Calculated properties

freestanding (011)-oriented Hf0.5Zr0.5O2 thin film 8 cation layers thick, cut from the ferroelectric orthorhombic Pca2_1 phase, 2 F in place of one O at a substitution density of 1 per 37 Å² on each surface, polar axis [001], Hf and Zr occupying alternate planes, face polarity assigned from the original cut by LDA on r2SCAN+rVV10 geometries (remark: not checked against measurements; the film left that phase as it relaxed, and what it became depends on the search) => slab excess energy over the bulk crystal and isolated HF and H2O at 0 K, divided by the combined area of both faces 0.557 J/m2, ΔE vs. bulk m-phase (P21/c) and free HF and H2O at 0 K 206.1 meV per cation, vacuum-level shift on going from the negatively to the positively polarised face -0.04 eV
RhHF5 on Al/Rh-terminated RhAl(110) by optB88-vdW//rev-vdW-DF2 (remark: the same calculation in rev-vdW-DF2 missed its lab check; the surface itself rearranges; some starts fell apart, so it may be short-lived) => ΔE_f (vs. Rh(s), HF(g), H2(g)) -0.04 eV
AbA-BcB-CbC-BaB-stacked 4-layer WSe2, atomic planes listed from the bottom, A/B/C for anions and a/b/c for cations by rev-vdW-DF2 with spin-orbit coupling (remark: not checked against measurements) => V_2 − V_1 (mean electrostatic potential at each layer's atoms, layers numbered from the bottom) -41.8 mV, V_3 − V_2 (mean electrostatic potential at each layer's atoms, layers numbered from the bottom) -1.9 mV, V_4 − V_3 (mean electrostatic potential at each layer's atoms, layers numbered from the bottom) -60.2 mV
gas-phase reaction Mo(NtBu)2(NMe2)2 + H2 → Mo(NtBu)2H(NMe2) + HNMe2 by transition-state theory on PBE0-D3(BJ) (remark: not checked against measurements) => log10 of the pseudo-first-order rate coefficient (s⁻¹) at 200 °C under 100 Pa of the co-reactant -8.8, log10 of the pseudo-first-order rate coefficient (s⁻¹) at 300 °C under 100 Pa of the co-reactant -6.7, log10 of the pseudo-first-order rate coefficient (s⁻¹) at 400 °C under 100 Pa of the co-reactant -5.1
CF2OH⁻ formation by electron attachment to gas-phase CF3OH with loss of a neutral fluorine atom, parent molecule: trifluoromethanol by r2SCAN-D4//ωB97X-D3(BJ) (remark: not checked against measurements) => 0 K thermochemical threshold energy 4.19 eV
amorphous SiO2 with 4.1 OH per nm², C atom (in C2H6HfO2; bonded to 3 H and O; 3.2 Å above the adsorbate-free surface's top heavy atom) of the adsorbed product of the step O-H* + O-Hf(OMe)3* → (O)2Hf(OMe)2* + MeOH (earlier: Hf(OMe)4 monomer binds at O-H and loses OMe as MeOH), coverage 0.69 per nm² by r2SCAN ΔSCF on r2SCAN+rVV10 geometries (remark: its lab check passed, but had no case like this; one small patch, and a learned potential made the glass; the surface is metastable, as it has a lower form; the product may have lower forms) => C 1s core-level binding energy (CLBE, from the surface's pre-adsorption vacuum level, aligned to one measured peak) 292.33 eV
beta-Si3N4, interstitial silver, overall spin moment 1 μB when the defect charge is -2, 0 μB when it is -3 by r²SCAN (remark: one charge is never the lowest (negative U); such values missed their lab check) => structural relaxation energy of the q = -2 state from the atomic positions of the q = -3 state 0.77 eV, Huang–Rhys factor in charge state -2, starting from the geometry of charge state -3 11, effective phonon energy ħΩ in charge state -2, along the -2/-3 configuration coordinate 58 meV, structural relaxation energy of the q = -3 state from the atomic positions of the q = -2 state 0.80 eV, Huang–Rhys factor in charge state -3, starting from the geometry of charge state -2 11, effective phonon energy ħΩ in charge state -3, along the -2/-3 configuration coordinate 64 meV
a free-standing (001) film of 12 cation layers cut from polar orthorhombic (Pca21) HfO2, polar axis c, with 1 × (OH⁻ added on the positive face and H⁺ added on the negative face) per 26 Å² cell by r2SCAN+rVV10 (remark: not checked against measurements) => ⟨M–O⟩ bond length of 2-coordinated O at the negative polar (P⁻) termination 2.00 Å, mean Bader charge q_B of oxygen with 2 cation neighbours at the negatively polarised face -1.25 e, ⟨M–O⟩ bond length of 3-coordinated O at the negative polar (P⁻) termination 2.16 Å, mean Bader charge q_B of oxygen with 3 cation neighbours at the negatively polarised face -1.35 e, avg. OH–cation bond length (CN 2, negative polar face) 2.16 Å, mean Bader charge on OH bonded to 2 cations at the negative polar face -0.67 e